Calculated properties

Boltzmann equation in r²SCAN gives AlGa<sub>2</sub>InO<sub>6</sub> (space group C2/c, No. 15) a fraction of the phonon thermal conductivity carried by interband tunneling at 300 K (r2SCAN BTE) of 3.00 %, a κ<sub>ph</sub> anisotropy (most conductive over least conductive direction) at T = 300 K in r2SCAN of 1.62, a smallest principal value of the lattice thermal conductivity tensor at 300 K calculated with the r²SCAN functional of 10.37 W m⁻¹ K⁻¹, a mode-averaged phonon linewidth normalized by frequency at 300 K with the r2SCAN meta-GGA of 1.2 % and an isotropic average of the lattice thermal conductivity tensor at 300 K (Boltzmann transport, r2SCAN meta-GGA) of 13.18 W m⁻¹ K⁻¹. r2SCAN gives Co3NiAlGe3 (space group R3) a bulk modulus K of 184 GPa. r²SCAN+U with independent particles and r²SCAN+U's gap, where absorption reaches 1 per μm gives NiTeO4 (space group P21/c) (remark: 0.63 eV above the gap) an absorption onset (α = 1 μm⁻¹) of 2.40 eV. HSE06 with spin-orbit coupling where it matters predicts that InPrBa<sub>2</sub>Te<sub>5</sub> (space group Cmc2<sub>1</sub>, No. 36) (remark: without spin-orbit coupling) has an electron effective mass m* of 0.25 m0. r2SCAN gives Tl<sub>3</sub>Y<sub>2</sub> (space group P4/m, No. 83) a modulus of elasticity in shear of 30 GPa and a tensile modulus of 76 GPa. r²SCAN+rVV10 predicts that CaSrBaP<sub>2</sub> (space group Cmc2<sub>1</sub>, No. 36) has a ρ of 3.47 g cm⁻³, a signed distance to the hull of all other phases (positive above) of 30 meV/atom and an atomization energy per atom of 3.98 eV per atom. r2SCAN predicts that ZnHf<sub>2</sub>N (space group Cmcm, No. 63) has an atomic volume of 14.9 Å3/atom. r2SCAN predicts that Pd9Te4 (space group P21/c) has a total magnetic moment per atom of 0.00 μ_B/atom. r2SCAN predicts that Sc<sub>11</sub>Se<sub>12</sub> (space group Cmmm, No. 65) has a polarization contrast in reflectance at 633 nm of 2 points and a redness minus yellowness (a* − b*) of 39.6. r²SCAN+rVV10, with independent particles gives cubic TiC a thin-film extinction coefficient (k) at λ = 193 nm of 2.26 and a n<sub>film</sub>(193 nm) of 1.61. r2SCAN gives the (001) surface of CuAl3Sb2Te2 (space group P-4m2) (remark: may be polar) a surface energy per unit area of 0.88 J/m^2. r2SCAN predicts that a (105) slab of Th<sub>5</sub>As<sub>4</sub>Se (space group Immm, No. 71) has a vacuum work function of 2.99 eV. Boltzmann equation in r²SCAN+U predicts that ferberite (FeWO4) (space group P2/c) has a proportion of κ<sub>lat</sub> due to intermode phonon tunnelling at 300 K (Boltzmann transport, r²SCAN+U) of 7.87 % and a mean fractional linewidth ⟨Γ/ω⟩ at T = 300 K from the r2SCAN+U phonon Boltzmann equation of 2.42 %. r²SCAN+rVV10 predicts that Ca5Au2 (space group C2/c) has a ρ of 4.52 g cm⁻³, a signed distance to the hull of all other phases (positive above) of -6 meV/atom, an atomization energy per atom of 3.21 eV per atom and a density of states at the Fermi level of 0.76 per eV per atom. r2SCAN gives NdCoAl4 (space group Pmma) (remark: 4f moments left out) a total magnetic moment per atom of 0.00 μ_B/atom. Boltzmann equation in r²SCAN, with Ta's mass set to 92.9 gives Ta<sub>2</sub>O<sub>5</sub> (space group Pmmn, No. 59) (temperature: 300, mass of: Ta, mass: 92.9) an average lattice thermal conductivity at 300 K (BTE, r2SCAN) with the atomic mass of one element changed of 11.29 W m⁻¹ K⁻¹, a phonon thermal conductivity κ<sub>ph</sub> in the highest-κ direction at 300 K, from the Boltzmann equation with r2SCAN and a modified mass for one element of 16.76 W m⁻¹ K⁻¹, a lattice thermal conductivity along the least conductive direction at 300 K (BTE, r2SCAN, one element's atomic mass modified) of 5.88 W m⁻¹ K⁻¹, a ratio of κ<sub>ph</sub> along the most conductive direction to that along the least conductive at 300 K with one element assigned a different mass (Boltzmann transport, r²SCAN meta-GGA) of 2.85, an isotopically pure average lattice thermal conductivity at 300 K (r2SCAN, BTE, one element's mass changed) of 11.30 W m⁻¹ K⁻¹ and an average frequency-normalised phonon broadening at 300 K from Boltzmann transport in r2SCAN with a modified mass for one element of 3.10 %. Boltzmann equation in r²SCAN gives Tl<sub>3</sub>SiTe<sub>3</sub> (space group P-1, No. 2) an average phonon linewidth-to-frequency ratio at 300 K from the Boltzmann transport equation with r2SCAN of 10.20 %. r²SCAN+U predicts that Cr<sub>3</sub>Al<sub>3</sub>Li<sub>4</sub>Sb<sub>2</sub>O<sub>16</sub> (space group Cm, No. 8) has an atomic volume of 9.7 Å3/atom. r²SCAN, for the best-conducting or the mean polarisation predicts that Nd4HgTe3 (space group Cmmm) (remark: above a zero of ε1 at 0.99 eV that is too damped to count) has a first plasmon energy E<sub>p</sub> (best-conducting or mean polarisation) of 13.77 eV. Meep, on r²SCAN predicts that Fe2Rh5Si (space group Pbam) has a wire-grid polarizer extinction ratio at 365 nm of 33.0 dB and a transmission of the wire grid at 365 nm of 69 %. Boltzmann equation in r²SCAN predicts that FeSi<sub>2</sub> (space group Cmce, No. 64) has a fraction of the phonon thermal conductivity carried by interband tunneling at 300 K (r2SCAN BTE) of 2.73 %, a κ<sub>L</sub> anisotropy (max/min) at 300 K from the r²SCAN phonon BTE of 1.02, a smallest eigenvalue of the κ<sub>L</sub> tensor at 300 K (r2SCAN-BTE) of 26.59 W m⁻¹ K⁻¹, a mode-averaged phonon linewidth normalized by frequency at 300 K with the r2SCAN meta-GGA of 0.3 % and an isotropic average of the lattice thermal conductivity tensor at 300 K (Boltzmann transport, r2SCAN meta-GGA) of 26.91 W m⁻¹ K⁻¹. In the lab, FeSi2 (Cmce) shows a thermal conductivity of 4 W/(m K) (β, 300 K, lattice part, n-type). r2SCAN predicts that a (110) slab of Cd<sub>3</sub>Au<sub>2</sub> (space group I4/mmm, No. 139) has a vacuum work function of 4.43 eV. r2SCAN predicts that HfPrSbO<sub>6</sub> (space group P312, No. 149) (remark: 4f moments left out) has a total magnetic moment per atom of 0.00 μ_B/atom. r2SCAN gives MoMg<sub>3</sub>O<sub>6</sub> (space group R3, No. 146) a modulus of elasticity in shear of 79 GPa and a tensile modulus of 202 GPa. Boltzmann equation in r²SCAN+rVV10 gives Sr<sub>3</sub>BO<sub>3</sub>P (space group P6<sub>3</sub>/mmc, No. 194) a fraction of the phonon thermal conductivity carried by interband tunneling at 300 K (r2SCAN BTE) of 5.21 %, a κ<sub>L</sub> anisotropy (max/min) at 300 K from the r²SCAN phonon BTE of 1.09, a smallest eigenvalue of the κ<sub>L</sub> tensor at 300 K (r2SCAN-BTE) of 3.18 W m⁻¹ K⁻¹, an average phonon linewidth-to-frequency ratio at 300 K from the Boltzmann transport equation with r2SCAN of 2.00 % and an average κ<sub>lat</sub> (r2SCAN+vdW, 300 K) of 3.38 W m⁻¹ K⁻¹. r2SCAN predicts that Sn3O4 (space group P42/mbc) has an atomic volume of 16.7 Å3/atom. AMSET without the carriers' screening of phonons (r²SCAN's bands fitted to HSE06's, with spin-orbit coupling) predicts that Mg2Sn2As3P (space group C2) has an n-type PF_max at 600 K (AMSET, best axis) of 8.6 μW/(cm K²), an AMSET n-type conductivity at 600 K for n = 10¹⁹ cm⁻³ of 405 S/cm and an AMSET-calculated mobility at 600 K for an electron concentration of 10¹⁹ cm⁻³ of 253 cm²/Vs. HSE06 gives Au<sub>2</sub>PtMgO<sub>4</sub> (space group C2/m, No. 12) a calculated band-gap energy of 1.42 eV. r2SCAN predicts that a (0001) slab of MoAg<sub>6</sub>Cl<sub>12</sub> (space group R-3, No. 148) has a vacuum work function of 6.46 eV. r²SCAN+rVV10 predicts that ZnGeBiAs (space group R3m, No. 160) has a ρ of 6.49 g cm⁻³, a signed distance to the hull of all other phases (positive above) of 266 meV/atom, an atomization energy per atom of 2.69 eV per atom and a density of states at the Fermi level of 0.34 per eV per atom. r2SCAN gives the (015) surface of MoMn2B4 (space group Immm) a vacuum work function of 4.55 eV. r2SCAN gives Cu<sub>4</sub>Hf<sub>3</sub>Si<sub>2</sub> (space group P-62m, No. 189) a transport spin polarisation P<sub>t</sub> (negative for minority spin) of 0.00 %, a lowest plasma frequency ω<sub>p</sub> along any direction of 2.45 eV, a maximum plasma frequency over all directions of 2.51 eV, a resistivity–MFP product of 27.2 10⁻¹⁶ Ω m², a resistivity–mean free path product along the most favorable axis of 26.6 10⁻¹⁶ Ω m² and a ρ<sub>0λ</sub> along the worst transport axis of 27.6 10⁻¹⁶ Ω m².